Computed values

crystal; space group; system; method; remark; result
MgPt5As; P4/mmm, No. 123; at the r2SCAN equilibrium geometry; r2SCAN+SOC + Boltzmann transport with a constant mean free path; the same calculation in r2SCAN missed its lab check; "ordinary Hall coefficient R_0 at 295 K in a weak field parallel to a (negative for electron-like carriers) 6.12 ×10⁻¹⁰ m³/C; ordinary Hall coefficient R_0 in the low-field limit (T = 295 K, H ∥ c, negative for electrons) 2.33 ×10⁻¹⁰ m³/C; orientationally averaged weak-field ordinary Hall coefficient at 295 K 4.86 ×10⁻¹⁰ m³/C"
interstitial Rh in amorphous Al2O3; -; in the 0 charge state, mean over the most stable site of each cell; r²SCAN; a learned potential made the glass; "q_Bader(Rh) -0.12 e; total spin moment of the cell 1 Bohr magnetons"